1. Ti3Zn2Sn (space group P4/mmm): DFT-HSE06 B_0 113 GPa
2. Ba4BiP3O10 (space group P1): DFT-r2SCAN B_0 54 GPa
3. TiRhAs (space group P-62m): DFT-PBEsol B_0 198 GPa
4. Nb2Ru2CN3 (space group P2/m): DFT-PBEsol B_0 320 GPa
5. Cr5Ta (space group P6/mmm): DFT-PBEsol B_0 246 GPa
6. PtS (space group P42/mmc): DFT-PBEsol B_0 149 GPa
7. YZnAsS (space group R-3m): rVV10 B_0 64 GPa
8. CuAgCl2 (space group P-4m2): AM05 B_0 44 GPa
9. KLa2TaS4O2 (space group P-1): DFT-PBEsol B_0 50 GPa
10. ordered Cs0.8K0.2Cl0.2I0.8 (space group Immm): DFT-PBEsol B_0 11 GPa
11. AgGaSnS4 (space group I-4): PET-OMAD-S (machine-learned potential) B_0 34 GPa
12. NaLa2TaS6 (space group R3): MACE-MPA-0+D3(BJ) (machine-learned potential) B_0 42 GPa
13. V7Pt (space group I4/mmm): MACE-MPA-0 (machine-learned potential) B_0 212 GPa
14. MgZnCdSe2Te (space group P1): PET-OMAD-S (machine-learned potential) B_0 47 GPa
15. CuAl2Se3I (space group Cm): DFT-PBEsol B_0 42 GPa
16. Ca3CdF4Cl4 (space group Pm): HSE06+D3(BJ) B_0 28 GPa
17. PdAl2 (space group Fm-3m): DFT-r2SCAN B_0 122 GPa
18. Y2AlSi3 (space group Imm2): PET-OMat-S (machine-learned potential) B_0 79 GPa
19. ZnY2GeO6 (space group R-3): DFT-PBEsol B_0 142 GPa
20. Nb3IrPd2 (space group P4/mmm): DFT-HSE06 B_0 226 GPa
21. GdAuF6 (space group R-3): DFT-PBEsol B_0 7 GPa
22. AlB4As5 (space group R3m): DFT-PBEsol B_0 114 GPa
23. HfTiP (space group P-62m): PET-MAD-S 1.6 (machine-learned potential) B_0 141 GPa
24. MnFe3Ag2Al6 (space group I4mm): DFT-PBEsol B_0 145 GPa
25. TlAsTe2 (space group R3m): DFT-PBEsol B_0 39 GPa
26. ordered Ba0.2Ca0.8O (space group C2/m): DFT-PBEsol B_0 98 GPa
27. KNaAu2Te2 (space group P-3m1): MACE-MPA-0 (machine-learned potential) B_0 29 GPa
28. LiK2AlCl6 (space group Fm-3m): SevenNet-0 (machine-learned potential) B_0 27 GPa
29. ordered Sc0.25Ga0.5Al0.25N (space group R-3m): DFT-PBEsol B_0 232 GPa
30. MgY3O (space group Pm-3m): DFT-PBEsol B_0 73 GPa
31. MgCoGa (space group I4mm): SevenNet-0 (machine-learned potential) (remark: doubtful: it relaxed to a cell whose proportions differ from the given one's by over 8%) B_0 90 GPa
32. In3Al2As3Bi2 (space group R3m): DFT-PBEsol B_0 49 GPa